Simulation summary

According to r2SCAN + harmonic transition-state theory, migration of the H interstitial in Ta in P4₂/mnm (no tunneling, direction unspecified) (remark: this method missed its lab check on activation energies) has a diffusivity of deuterium relative to protium at 100 °C of 0.82, a diffusivity of deuterium relative to protium at 400 °C of 0.77 and a diffusivity of deuterium relative to protium at 800 °C of 0.73.